Computed values

chalcopyrite silver aluminium telluride | r2SCAN+rVV10 | dν/dP of the highest-wavenumber mode 7.2 cm-1/GPa | −∂ln ν/∂ln V for the topmost phonon mode 1.13 | min. Grüneisen γ (modes ≥ 50 cm-1) -0.3 | K 50 GPa
Fe<sub>3</sub>Al<sub>2</sub>Si<sub>4</sub> in Cmcm | r2SCAN | dν/dP of the highest-wavenumber mode 4.2 cm-1/GPa | −∂ln ν/∂ln V for the topmost phonon mode 1.67 | min. Grüneisen γ (modes ≥ 50 cm-1) 0.87 | K 190 GPa
distrontium diborate (Sr<sub>2</sub>B<sub>2</sub>O<sub>5</sub>) in P2<sub>1</sub>/c | r2SCAN | dν/dP of the highest-wavenumber mode 7.4 cm-1/GPa | −∂ln ν/∂ln V for the topmost phonon mode 0.39 | min. Grüneisen γ (modes ≥ 50 cm-1) -0.4 | K 73 GPa
Ba3Sr4O7 in Immm | r2SCAN | dν/dP of the highest-wavenumber mode 5.7 cm-1/GPa | −∂ln ν/∂ln V for the topmost phonon mode 1.07 | min. Grüneisen γ (modes ≥ 50 cm-1) -0.1 | K 83 GPa
Sr<sub>2</sub>CuO<sub>2</sub>Br in R-3m | r2SCAN | dν/dP of the highest-wavenumber mode 7.0 cm-1/GPa | −∂ln ν/∂ln V for the topmost phonon mode 0.58 | min. Grüneisen γ (modes ≥ 50 cm-1) 0.4 | K 53 GPa
copper indium ditelluride (CuInTe<sub>2</sub>) in I-42d | r2SCAN+rVV10 | dν/dP of the highest-wavenumber mode 6.3 cm-1/GPa | −∂ln ν/∂ln V for the topmost phonon mode 1.89 | min. Grüneisen γ (modes ≥ 50 cm-1) -0.5 | K 52 GPa [measured: bulk modulus = 45.4 GPa (chalcopyrite)]
La<sub>2</sub>MgRuO<sub>6</sub> in R-3 | r2SCAN | dν/dP of the highest-wavenumber mode 6.2 cm-1/GPa | −∂ln ν/∂ln V for the topmost phonon mode 1.45 | min. Grüneisen γ (modes ≥ 50 cm-1) 0.34 | K 166 GPa
Ag2CdSnSe4 in I-42m | r2SCAN+rVV10 | dν/dP of the highest-wavenumber mode 5.5 cm-1/GPa | −∂ln ν/∂ln V for the topmost phonon mode 1.26 | min. Grüneisen γ (modes ≥ 50 cm-1) -1.2 | K 53 GPa